Computed values

At the BEEF-vdW level, Ba2Ag6As5 (I4/mmm) (remark: doubtful: it includes the strain energy of another functional's geometry) shows an enthalpy of formation of -0.32 eV atom⁻¹.

According to GGA-PBEsol, In<sub>2</sub>Ag<sub>4</sub>BiSb (indium silver bismuth antimonide) (Amm2, No. 38) has an enthalpy of formation of 0.03 eV atom⁻¹.

At the MACE-MPA-0 (machine-learned potential) level, Al<sub>2</sub>SiSe (I-42d, No. 122) shows an enthalpy of formation of -0.27 eV atom⁻¹.

According to r2SCAN+D3(BJ), Hf<sub>2</sub>ZnC (hafnium zinc carbide) (R-3m, No. 166) has an enthalpy of formation of -0.68 eV atom⁻¹.